Ti2VCN2 (I4/mmm, tetragonal), neutral missing carbon atom, 30-atom host supercell, chemical potentials taken from the elemental phases by DFT (PBEsol) → formation energy E_f 0.01 eV
GaBNP, ultrathin sheet by HISS → VBM depth below vacuum 6.22 eV
ordered Ta0.5Nb0.5W2 (P-3m1, trigonal) by r2SCAN meta-GGA → average volume per atom 16.5 A^3/atom
BiAlTe3 (P21/m), (001) surface, 21.4 Å film by HSE06 hybrid DFT → CBM depth below vacuum 3.80 eV
Mn2Rh3Si (Cmmm, orthorhombic) by r2SCAN+SOC → electronic DOS in a window of about ±0.4 eV centered on the Fermi energy 0.292 states/eV per atom, maximum spin magnetic moment on a single atom 3.983 Bohr magnetons, maximum magnitude of the site-projected orbital moment 0.010 Bohr magnetons
MgY2F8 (C2/m, monoclinic), (001)-oriented surface, 4.3 Å thick film by HISS → CBM depth below vacuum 1.43 eV
KNiRhCl6 (P312, trigonal), neutral interstitial rhodium, 27-atom supercell by HSE06 hybrid DFT → computed widest band gap in the vicinity of the Fermi level 1.656 eV, computed energy of the lowest unoccupied state relative to the highest occupied state 1.656 eV, net spin magnetization integrated over the cell 7 Bohr magnetons, maximum spin magnetic moment on a single atom 1.666 Bohr magnetons
L12 TiAl3 (Pm-3m, cubic), mercury-for-aluminum substitution, 1 of 24 replaced by rVV10 → electronic DOS in a window of about ±0.4 eV centered on the Fermi energy 0.549 states/eV per atom
Y5Ge2O12 (C2/m, monoclinic), fluorine-for-oxygen substitution (site 3 of 4), 1 of 24 replaced by DFT (PBEsol) → cell length a 12.16 angstrom, length of lattice vector b 5.736 angstrom, c-axis lattice parameter 7.148 angstrom, average bond length at the dopant site (4 nearest neighbors) 2.410 angstrom, change in cell volume per atom 0.039 %
BaMg2Au (Cmcm, orthorhombic), (001)-oriented surface, 8.4 Å thick film by BEEF-vdW → electronic DOS in a window of about ±0.2 eV centered on the Fermi energy 0.646 states/eV per atom
Pd3Cu2Au3 (Amm2) by DFT (PBEsol) → average volume per atom 14.7 A^3/atom
FrCdCl3 (Pm-3m, cubic), zinc-for-cadmium substitution, 1 of 8 replaced by SCAN+rVV10 (remark: doubtful: it includes the strain energy of another functional's geometry) → substitution energy E_sub 0.34 eV